Task: estimate the LDA result for Ni2Zr3Hf (P4mm).
Answer: formation energy -0.29 eV atom⁻¹

Task: estimate the GGA-PBEsol result for Zn3Hg2Cd3S8 (P3m1) (under 1.5 GPa pressure).
Answer: atomic volume 22.2 Å3/atom

Task: estimate the BEEF-vdW result for ZrScP2 (P4/mmm).
Answer: elastic constant C13 37.91 GPa, elastic constant C33 275.0 GPa, elastic constant C44 53.43 GPa, unscreened plasma energy averaged over polarisation directions 5.120 eV, unscreened plasma energy in the basal plane 5.021 eV and Drude plasma energy ħω_p along the c axis 5.312 eV

Task: estimate the MACE-MPA-0 (machine-learned potential) result for TaB (Cmcm) (+1.6% biaxial strain in the (001) plane, other dimensions held) (remark: without LO-TO splitting).
Answer: highest phonon wavenumber at q = 0 (without LO–TO splitting) 534 cm⁻¹

Q: What does HSE give for CsKScInCl6 (R3)?
A: The computed bandgap is 3.85 eV.

Q: What does SevenNet-l3i5 (machine-learned potential) give for Ga2BaO4 (I41/a)?
A: The G_VRH is 19.69 GPa, the Hill-averaged Young's modulus is 55.18 GPa, the elastic constant C11 is 127.1 GPa, the elastic constant C12 is 46.61 GPa, the elastic constant C13 is 79.41 GPa and the elastic constant C33 is 234.7 GPa.

Task: estimate the GGA-PBEsol result for CdZn3Mg2Se4Te2 (Cm).
Answer: orientationally averaged effective hole mass (harmonic average) 0.322 m₀, G_VRH 18.01 GPa, Hill-averaged Young's modulus 48.18 GPa, highest zone-center phonon frequency of the computed cell 315.8 cm⁻¹, mixing energy relative to MgZn2Se2Te and MgCd2Se2Te in the P3m1 structure 2.218 meV atom⁻¹ and polycrystalline Poisson's ratio ν (Hill average) 0.338

Q: What does PET-OMAD-S (machine-learned potential) give for LiHf2N3 (P-3m1)?
A: The G_VRH is 90.44 GPa, the Hill-averaged Young's modulus is 224.7 GPa, the elastic constant C11 is 419.5 GPa, the elastic constant C12 is 108.9 GPa, the elastic constant C13 is 36.44 GPa and the elastic constant C33 is 206.6 GPa.

Experimentally, unstrained AlP (F-43m) has a smallest direct gap of 3.6 eV (298 K).
Task: estimate the GLLB-SC result for AlP (P42/mnm) (under uniaxial strain of -1.5% in the [001] direction).
Answer: computed direct band gap 3.433 eV

Q: What does MACE-MPA-0 (machine-learned potential) give for Ag2RhIr3Ca4 (Cm)?
A: The atomic volume is 21.9 Å3/atom.

Task: estimate the optB88-vdW result for SbAsS2F2 (Pmn21).
Answer: orientationally averaged effective hole mass (harmonic average) 0.707 m₀

Q: What does r²SCAN give for K3RbCs2TeS2Se3 (P1)?
A: The formation energy is -1.10 eV atom⁻¹.

Q: What does GGA-PBEsol give for KCaAs (P4/nmm)?
A: The computed bandgap is 1.41 eV.

Task: estimate the PET-OMat-S (machine-learned potential) result for BiInAu (P63mc).
Answer: atomic volume 27.7 Å3/atom

Q: What does vdW-DF-cx give for Mg2RbCsSb2 (P4mm)?
A: The atomic volume is 34.9 Å3/atom.

Q: What does GGA-PBEsol give for YAlOSe2 (P4/nmm) (remark: without LO-TO splitting)?
A: The highest phonon wavenumber at q = 0 (without LO–TO splitting) is 529 cm⁻¹.

Q: What does SevenNet-l3i5 (machine-learned potential) give for InLi5O4 (P2/m) (remark: without LO-TO splitting)?
A: The highest phonon wavenumber at q = 0 (without LO–TO splitting) is 598 cm⁻¹.

Q: What does GGA-PBEsol give for PdNiSn4 (R-3m)?
A: The incompressibility is 94 GPa.

Task: estimate the PET-OMAD-S (machine-learned potential) result for Cu3AuPd2 (P4/mmm).
Answer: lowest Γ-point phonon frequency excluding acoustic modes (imaginary reported as negative) 89.94 cm⁻¹

Q: What does HSE give for Zn2IrGe (P63/mmc)?
A: The computed bandgap is 0.00 eV.

Q: What does HSE give for SnMnLi2Se4 (I-4) ((001)-plane biaxial strain: -1.5%)?
A: The highest zone-center phonon frequency of the computed cell is 347.4 cm⁻¹, the largest single-site spin moment (m_max) is 4.532 μB, the energy difference ΔE with respect to the unstrained lattice is 1.199 meV atom⁻¹ and the average of the two in-plane principal stresses (tension taken as positive) is -0.509 GPa.

Task: estimate the GGA-PBEsol result for Cu2Ba2O3 (C2/m).
Answer: incompressibility 52 GPa

Task: estimate the r2SCAN+D3(BJ)-ATM result for AuK3SeS (R3c).
Answer: effective mass of electrons 0.47 m₀

Task: estimate the HSE result for elpasolite InKCs2F6 (Fm-3m).
Answer: atomic volume 20.5 Å3/atom